Computed values

When GaAl2P3 [Imm2] is calculated with HSE06@PBE, the computed band gap is 2.28 eV.

When CaGa2S4 [Cccm] is calculated with HSE06, the computed band gap is 3.80 eV. In experiments on CaGa2S4 (orthorhombic, Fddd), the band gap is 4.2 eV.

We ran optB86b-vdW on Cu2ZnGeSe3Te [Cm] (on the lattice of Cu2CdGeSe3Te) and found that its computed band gap is 0.00 eV.

When SrAl2S4 [Cccm, #66] (at the lattice parameters of SrAl2Se4) is calculated with HSE06, the computed band gap is 4.42 eV.